Q: What does RPBE//r2SCAN+rVV10 give for the etch step (*C)2(*CH)CH + CH3(g) → (*C)2(*CH)C• + CH4(g) (CH3• taking H) on diamond(100)-(2×1) with each dimer atom capped by one H (1.01 nm² cell) (remark: not checked against measurements)?
A: The adsorption energy before reaction (negative if bound) is 0.02 eV, the reaction energy (from the separated reactants to the separated products) is -0.22 eV, the reaction energy (from the separated reactants to the adsorbed products, before desorption) is -0.15 eV and the desorption energy of the gaseous product is -0.06 eV.

Task: estimate the ωB97X-D3(BJ) result for the gas-phase RhCl(CO)2···SiF4 adduct formed prior to ligand exchange to RhF(CO)2 and SiClF3 (singlet).
Answer: Rh-Cl distance (bond that the reaction breaks) 2.29 Å, Rh-Cl Mayer bond order (bond that the reaction breaks) 0.72, Si-F distance (bond that the reaction breaks) 1.61 Å, Si-F Mayer bond order (bond that the reaction breaks) 0.96, Rh-F distance (bond that the reaction forms) 2.26 Å and Rh-F Mayer bond order (bond that the reaction forms) 0.12

Task: estimate the r2SCAN molecular dynamics result for the recoil ejection of Ge from the surface of bare p(2×2)-reconstructed Si0.5Ge0.5(100) surface with buckled dimers (kick along the outward normal to the Ge atom, which has 3 Ge-Si bonds to the surface and lies 0.05 Å below the highest atom, 1.22 nm² cell at 0 K) (remark: not checked against measurements; a weaker kick sends it skimming sideways, and might free it in the end; from the kinematics of one elastic head-on hit from behind, so not a sputtering threshold).
Answer: minimum He ion energy to give the threshold recoil 40.5 eV, minimum Ne ion energy to give the threshold recoil 11.8 eV, minimum Ar ion energy to give the threshold recoil 8.76 eV, minimum Kr ion energy to give the threshold recoil 8.06 eV, minimum Xe ion energy to give the threshold recoil 8.75 eV and minimum electron energy to give the threshold recoil 219 keV

Q: What does HSE06 on r2SCAN+rVV10 geometries give for layered hexagonal (held flat) GaN with Zn on 16.7% of the cation sites and Si on 16.7% of the cation sites (clamped to the wurtzite phase's (0001) plane at 0% biaxial strain, one quasi-random Ga32Zn8Si8N48 cell) (remark: not checked against measurements)?
A: The highest filled level relative to the wurtzite film's (aligned at the anions) is -0.09 eV and the lowest empty level relative to the wurtzite film's (aligned at the anions) is -0.06 eV.

Task: estimate the r2SCAN+rVV10 result for the band of the symmetric N-C stretch of CH3 bonded to N (4 modes per cell) at the reacting site after the step Ti(NMe2)4 → Ti(NMe2)3* + NMe2* on Ir(111) with no preadsorbed species (1.0 nm² cell) (remark: the product may have lower forms).
Answer: mean length of the stretching bonds 1.463 Å and Cartesian force constant between the bond's two atoms (along the bond) 18.1 eV/Å²

Q: What does RPBE//r2SCAN+rVV10 give for the etch step HBr(g) → Br (on 1 Al) + H (on 1 O), with the surface's O-Al and O-Al parted (HBr splitting its H-Br bond, starting over Al and O) on amorphous Al2O3 with a surface F coverage of 7.2 nm⁻² (1.11 nm² cell) (remark: not checked against measurements; a surface atom is also pulled from its site; one patch of a glass that a learned potential made; the surface is metastable, as it has a lower form)?
A: The reaction energy (from the separated reactants to the product) is -0.95 eV.

Task: estimate the ωB97X-D3(BJ) result for gaseous MoO2(NH2)(iPr-amd) (name: amido(N,N'-diisopropylacetamidinato)dioxomolybdenum).
Answer: zero-point energy 7.582 eV

Q: What does PBEsol give for randomly placed interstitial C atoms in NiSi (space group Pnma) (3.1 per 100 lattice sites, begun on the site that a DFT search chose) (remark: the interstitials may not be on their most stable site)?
A: The change in energy per interstitial (if begun instead on the site that a learned potential chose) is 0.13 eV.